Simulation summary

formula	case	functional	remark	result
α-cristobalite SiO2(101) with 4.9 single silanols per nm²	Al atom (bonded to 3 C, and to O of the surface) of intact adsorbed AlMe3, coverage 0.61 per nm²	r²SCAN+rVV10	-	Al-C bond length (min) 1.96 Å; maximum Al–C bond length 1.99 Å; adsorbate–surface Al–O bond length 2.01 Å; vertical offset Δz from the highest non-H atom of the pre-adsorption surface 1.8 Å
β-Si<sub>3</sub>N<sub>4</sub>(0001) (6.0 NH<sub>2</sub>/nm², 6.0 NH/nm²)	Al atom (in C2H6Al; bonded to 2 C, and to 3 N of the surface) of the adsorbed product of the step N-H* + AlMe3 → N-AlMe2* + CH4, θ = 0.67 nm⁻²	r²SCAN+rVV10	the product may have lower forms	Al-C bond length (min) 2.00 Å; maximum Al–C bond length 2.01 Å; shortest Al(adsorbate)–N(surface) bond length 1.90 Å; longest Al–N bond length to the surface 2.30 Å; vertical offset Δz from the highest non-H atom of the pre-adsorption surface 0.3 Å
amorphous InGaZnO4 with 6.9 OH per nm²	Al atom (bonded to 2 C and Cl, and to O of the surface) of intact adsorbed AlMe2Cl, coverage 0.86 per nm²	r²SCAN+rVV10	one small patch, and a learned potential made the glass; the surface is metastable, as it has a lower form; a bond of the surface opens	Al-C bond length (min) 1.95 Å; maximum Al–C bond length 1.97 Å; internuclear distance of the aluminum-chlorine bond 2.30 Å; adsorbate–surface Al–O bond length 1.82 Å; vertical offset Δz from the highest non-H atom of the pre-adsorption surface 1.3 Å
amorphous Al2O3 with 7.2 OH per nm²	Al atom (in C2H6Al; bonded to 2 C, and to 2 O of the surface) of reacted AlMe3 (split into C2H6Al (on O) and CH3 (on Al)), coverage 0.90 per nm²	r²SCAN+rVV10	one small patch, and a learned potential made the glass; the surface is metastable, as it has a lower form; other products may be lower	Al-C bond length (min) 1.96 Å; maximum Al–C bond length 1.97 Å; shortest Al(adsorbate)–O(surface) bond length 1.89 Å; longest Al–O bond length to the surface 1.94 Å; vertical offset Δz from the highest non-H atom of the pre-adsorption surface 0.0 Å